Calculated properties

| compound | system | theory | remark | result |
|---|---|---|---|---|
| on Ru(101̄1), the step Ru(cyclo-CH₂CHCHCHCHCH)(CO)₃(a) → Ru(CO)₃(a) + cyclo-CH₂CHCHCHCHCH(a) | - | harmonic transition-state theory on rev-vdW-DF2 | this method missed its lab check on barriers; the barrier may be too low, as DFT didn't follow the whole path | decadic logarithm of the forward rate coefficient in s⁻¹ at 200 °C 11.4; decadic logarithm of the forward rate coefficient in s⁻¹ at 300 °C 11.8; decadic logarithm of the forward rate coefficient in s⁻¹ at 400 °C 12.1 |
| CFO(ads) → CF(ads) + O(ads) on the Mo(110) surface | - | harmonic transition-state theory on optB88-vdW//rev-vdW-DF2 | the same calculation in rev-vdW-DF2 missed its lab check on barriers | decadic logarithm of the forward rate coefficient in s⁻¹ at 200 °C 9.9; decadic logarithm of the forward rate coefficient in s⁻¹ at 300 °C 10.4; decadic logarithm of the forward rate coefficient in s⁻¹ at 400 °C 10.8; 300 °C reverse rate constant per site at unit coverages, log10(k/s⁻¹) -3.6 |
| the reaction Hacac* → acac* + H* on Rh(111) | Hacac: acetylacetone (enol), acac: acetylacetonate | harmonic transition-state theory on rev-vdW-DF2 | this method missed its lab check on barriers | decadic logarithm of the forward rate coefficient in s⁻¹ at 200 °C 6.5; decadic logarithm of the forward rate coefficient in s⁻¹ at 300 °C 7.7; decadic logarithm of the forward rate coefficient in s⁻¹ at 400 °C 8.5; 300 °C reverse rate constant per site at unit coverages, log10(k/s⁻¹) 5.3; log10 of the reactive sticking coefficient at 300 °C 0.0 |
| reaction SiIOH* → SiOH* + I* on Ru/Si-terminated CsCl-type RuSi(110) | - | harmonic transition-state theory on rev-vdW-DF2 | this method missed its lab check on barriers | decadic logarithm of the forward rate coefficient in s⁻¹ at 200 °C 11.6; decadic logarithm of the forward rate coefficient in s⁻¹ at 300 °C 11.7; decadic logarithm of the forward rate coefficient in s⁻¹ at 400 °C 11.8; 300 °C reverse rate constant per site at unit coverages, log10(k/s⁻¹) 7.8 |
| splitting of CHNH₂* into NH₂* + CH* on the mixed nickel/silicon-terminated NiSi(111) surface | - | harmonic transition-state theory on optB88-vdW//rev-vdW-DF2 | the same calculation in rev-vdW-DF2 missed its lab check on barriers | decadic logarithm of the forward rate coefficient in s⁻¹ at 200 °C 7.6; decadic logarithm of the forward rate coefficient in s⁻¹ at 300 °C 8.7; decadic logarithm of the forward rate coefficient in s⁻¹ at 400 °C 9.5; 300 °C reverse rate constant per site at unit coverages, log10(k/s⁻¹) 1.1 |
| splitting of HCOOH* into co-products HCO* and OH* on the (111) face of iridium | - | harmonic transition-state theory on RPBE//rev-vdW-DF2 | - | decadic logarithm of the forward rate coefficient in s⁻¹ at 200 °C 4.8; decadic logarithm of the forward rate coefficient in s⁻¹ at 300 °C 6.0; decadic logarithm of the forward rate coefficient in s⁻¹ at 400 °C 6.9; 300 °C reverse rate constant per site at unit coverages, log10(k/s⁻¹) 9.8; log10 of the reactive sticking coefficient at 300 °C -10.5 |
| reaction Pt(MeCp)(CH3)3* → Pt(MeCp)(CH3)2* + CH3* on Si-terminated PtSi(011) (axes b < a < c) precovered with 3.8 N(CH3)2 per nm² | 1.58 nm² cell | harmonic transition-state theory on optB88-vdW//rev-vdW-DF2 | the same calculation in rev-vdW-DF2 missed its lab check on clean surfaces' barriers; may be too fast, as any rise to the separated fragments isn't counted | decadic logarithm of the forward rate coefficient in s⁻¹ at 200 °C 6.3; decadic logarithm of the forward rate coefficient in s⁻¹ at 300 °C 7.4; decadic logarithm of the forward rate coefficient in s⁻¹ at 400 °C 8.1; log10 of the probability of reaction per impinging gas molecule at 300 °C, provided the layer does not block it -5.0 |
| surface dissociation step SiF₂N(CH₃)₂* + * → SiFN(CH₃)₂* + F* on Co/Si-terminated CoSi(100) | - | harmonic transition-state theory on RPBE//rev-vdW-DF2 | - | decadic logarithm of the forward rate coefficient in s⁻¹ at 200 °C 0.2; decadic logarithm of the forward rate coefficient in s⁻¹ at 300 °C 2.3; decadic logarithm of the forward rate coefficient in s⁻¹ at 400 °C 3.9; 300 °C reverse rate constant per site at unit coverages, log10(k/s⁻¹) 9.5 |
| the reaction HfHN* → HfH* + N* on Hf/N-terminated HfN(100) | - | harmonic transition-state theory on rev-vdW-DF2 | this method missed its lab check on barriers; the program warned about an electronic state; the saddle has no imaginary mode on a rigid slab | decadic logarithm of the forward rate coefficient in s⁻¹ at 200 °C -17.7; decadic logarithm of the forward rate coefficient in s⁻¹ at 300 °C -12.3; decadic logarithm of the forward rate coefficient in s⁻¹ at 400 °C -8.6; 300 °C reverse rate constant per site at unit coverages, log10(k/s⁻¹) 13.0 |
| the reaction CH3C(C)NC(CH3)NC(CH2)CH2* → CH3C(N)NC(CH2)CH2* + CH3CC* on Cu(111) | - | harmonic transition-state theory on r²SCAN+rVV10//rev-vdW-DF2 | the same calculation in rev-vdW-DF2 missed its lab check on barriers | decadic logarithm of the forward rate coefficient in s⁻¹ at 200 °C 4.0; decadic logarithm of the forward rate coefficient in s⁻¹ at 300 °C 5.6; decadic logarithm of the forward rate coefficient in s⁻¹ at 400 °C 6.8; 300 °C reverse rate constant per site at unit coverages, log10(k/s⁻¹) 4.3 |